hexagonal GaInN2Ti4 (No. 187) was studied in r²SCAN, where its 3d-projected electron count per Ti site in the occupied bands equals 2.7, its occupied Ti 3d band centre relative to E_F equals -2.57 eV, its 5s-projected electron count per In site in the occupied bands equals 1.1, its occupied In 5s band centre relative to E_F equals -6.05 eV, its 5p-projected electron count per In site in the occupied bands equals 2.3 and its occupied In 5p band centre relative to E_F equals -3.42 eV.